Calculated properties

## chlorine-passivated silicon (001) 2×1 surface at −1.5% strain parallel to the surface, reaction SiCl2(g) + Cl* → SiCl3* (insertion in a surface bond) at a surface Si atom, 2.29 nm² surface cell
ωB97M-V//r²SCAN+rVV10 with a CCSD(T) cluster correction results
remark: not checked against measurements
E_a (relative to the adsorbed state): 0.59 eV
ΔE‡ measured from the infinitely separated reactants: 0.29 eV
reverse barrier: 1.81 eV
overall activation energy, largest rise from any state to a later one: 0.59 eV